A surface Ti atom (bonded to 7 Si, and to 5 C of the adsorbate; 0.5 Å above the adsorbate-free surface's top heavy atom) beside reacted HfCp(NMe2)3 (split into C6H18HfN3 (on Si and Ti) and C5H5 (on Ti)) on bare C54-TiSi2(001) (coverage 0.64 per nm²) was studied in r²SCAN ΔSCF on r²SCAN+rVV10 geometries (remark: its lab check passed, but had no case like this; the thin slab distorts; the surface is metastable, as it has a lower form; other products may be lower), where its core-level Ti 2p3/2 binding-energy shift (relative to the substrate's own line) equals 0.82 eV, its initial-state part of the Ti 2p3/2 shift (relative to the substrate's own line) equals 1.22 eV and its final-state (screening) part of the Ti 2p3/2 shift (relative to the substrate's own line) equals -0.40 eV.

Within PBEsol ΔSCF on r²SCAN+rVV10 geometries, a Ti atom (bonded to 4 F, and to O of the surface) of intact adsorbed TiF4 on (2×2)-O/Ru(0001) (0.25 ML, hcp hollow) (at a coverage of 0.99/nm²) (remark: not checked against measurements; a bond of the surface opens; less sure for a transition metal in a compound) is found to have a core-level Ti 2p3/2 binding-energy shift (relative to Ti bonded to 4 F in gaseous TiF4, after adding the adsorbate-free surface's work function) of -5.26 eV.

A Ti atom (bonded to 4 O, and to Cu of the surface) of intact adsorbed Ti(OMe)4 on bare Cu(111) slab (at a coverage of 1.14/nm²) was studied in r²SCAN ΔSCF on r²SCAN+rVV10 geometries (remark: not checked against measurements; less sure for a transition metal in a compound), where its core-level Ti 2p3/2 binding-energy shift (relative to Ti bonded to 4 O in gaseous Ti(OMe)4, after adding the adsorbate-free surface's work function) equals -1.59 eV, its initial-state part of the Ti 2p3/2 shift (relative to Ti bonded to 4 O in gaseous Ti(OMe)4, after adding the adsorbate-free surface's work function) equals 1.73 eV and its final-state (screening) part of the Ti 2p3/2 shift (relative to Ti bonded to 4 O in gaseous Ti(OMe)4, after adding the adsorbate-free surface's work function) equals -3.32 eV.

Within r²SCAN ΔSCF on r²SCAN+rVV10 geometries, a surface Ti atom (bonded to 5 N, and to Al of the adsorbate; 0.2 Å below the adsorbate-free surface's top heavy atom) beside the adsorbed product of the step AlMe2(OiPr) → AlMe(OiPr)* + Me* on clean TiN(100) (at a coverage of 0.86/nm²) (remark: its lab check passed, but had no case like this; the program warned about the relaxation's electronic state; the product may have lower forms) is found to have a core-level Ti 2p3/2 binding-energy shift (relative to the substrate's own line) of -0.35 eV, an initial-state part of the Ti 2p3/2 shift (relative to the substrate's own line) of -0.44 eV and a final-state (screening) part of the Ti 2p3/2 shift (relative to the substrate's own line) of 0.09 eV.

A Ti atom (in C4H12N2Ti; bonded to 2 N, and to 3 O of the surface) of the adsorbed product of the step O-H* + O-Ti(NMe2)3* → (O)2Ti(NMe2)2* + HNMe2 (earlier: Ti(NMe2)4 binds at O-H and loses NMe2 as HNMe2) on amorphous Ta2O5 bearing 4.7 OH groups per square nanometer (at a coverage of 0.79/nm²) was studied in PBEsol ΔSCF on r²SCAN+rVV10 geometries (remark: not checked against measurements; one small patch, and a learned potential made the glass; the surface is metastable, as it has a lower form; the product may have lower forms; less sure for a transition metal in a compound), where its core-level Ti 2p3/2 binding-energy shift (relative to Ti bonded to 4 N in gaseous Ti(NMe2)4) equals 0.34 eV.

A surface Ti atom (bonded to 6 O; 1.5 Å below the adsorbate-free surface's top heavy atom) beside the adsorbed product of the step O-Ti(OMe)3* + H2O → O-Ti(OH)(OMe)2* + MeOH (earlier: Ti(OMe)4 monomer binds at O-H and loses OMe as MeOH) on anatase TiO2(001) hydroxylated to 4.7 terminal OH groups/nm² (at a coverage of 0.78/nm²) was studied in PBEsol ΔSCF on r²SCAN+rVV10 geometries (remark: its lab check passed, but had no case like this; the real surface's full reconstruction is left out; the product may have lower forms; less sure for a transition metal in a compound), where its core-level Ti 2p3/2 binding-energy shift (relative to the substrate's own line) equals 0.02 eV.

Within PBEsol ΔSCF on r²SCAN+rVV10 geometries, a Ti atom (in Cl3Ti; bonded to 3 Cl, and to 2 Co of the surface) of the adsorbed product of the step TiCl4 → TiCl3* + Cl* on bare Co(0001) (coverage 1.19 per nm²) (remark: not checked against measurements; the product may have lower forms; about the mean of a spin-split line; less sure for a transition metal in a compound) is found to have a core-level Ti 2p3/2 binding-energy shift (relative to Ti bonded to 4 Cl in gaseous TiCl4, after adding the adsorbate-free surface's work function) of -4.71 eV.

A Ti atom (in Cl2Ti; bonded to 2 Cl, and to 4 Pt of the surface) of the adsorbed product of the step TiCl3* → TiCl2* + Cl* (earlier: TiCl4 dissociates at its bond to Cl) on bare Pt(111) slab (at a coverage of 0.94/nm²) was studied in RPBE ΔSCF on r²SCAN+rVV10 geometries (remark: not checked against measurements; the program warned about the relaxation's electronic state; the product may have lower forms; less sure for a transition metal in a compound), where its core-level Ti 2p3/2 binding-energy shift (relative to Ti bonded to 4 Cl in gaseous TiCl4, after adding the adsorbate-free surface's work function) equals -3.98 eV.